r2SCAN+rVV10 run on W3MoS4Te4 [Cm] finished: formation energy = -0.55 eV/atom
PBEsol run on Y3FeAl3Sn2 [P-62m] finished: formation energy = -0.61 eV/atom
WC run on Ti2TaSi5Ge [P1] (remark: doubtful: it includes the strain energy of another functional's geometry) finished: formation energy = -0.57 eV/atom
MACE-MPA-0 (machine-learned potential) run on V8Ru [I4/mmm] finished: formation energy = -0.16 eV/atom
HSE06 run on Hf3C2Si [P63/mmc] finished: formation energy = -0.95 eV/atom
PET-OMAD-S (machine-learned potential) run on Hf2TaS4Se2 [C2/m], two-dimensional structure, 1-layer (remark: doubtful: it includes the strain energy of another functional's geometry) finished: formation energy = -1.29 eV/atom
PBEsol run on CdZnSe2 [Pmn21] finished: formation energy = -0.60 eV/atom
r2SCAN+rVV10 run on Ca3AlO [Pm-3m] finished: formation energy = -1.43 eV/atom
PBEsol run on La2Ir2RhHg [C2/m] finished: formation energy = -0.51 eV/atom
HSE06 run on Y2Ge3N4O3 [P-421m] finished: formation energy = -1.44 eV/atom
rMS-RPBEl run on ScBi2Se3SCl [Cm] (remark: doubtful: it includes the strain energy of another functional's geometry) finished: formation energy = -0.79 eV/atom
SevenNet-l3i5 (machine-learned potential) run on Cu4Al3GaO8 [C2/m] finished: formation energy = -1.89 eV/atom
rMS-RPBEl run on RaAs2O6 [P-31m] (remark: doubtful: it includes the strain energy of another functional's geometry) finished: formation energy = -1.58 eV/atom
LDA run on MgGaAlSe2Te2 [P1] (remark: doubtful: it includes the strain energy of another functional's geometry) finished: formation energy = -0.65 eV/atom
SevenNet-l3i5 (machine-learned potential) run on Co3GaAlIn2 [C2/m] finished: formation energy = -0.16 eV/atom
PBEsol run on In3TiSn2O6 [C2/m] finished: formation energy = -1.39 eV/atom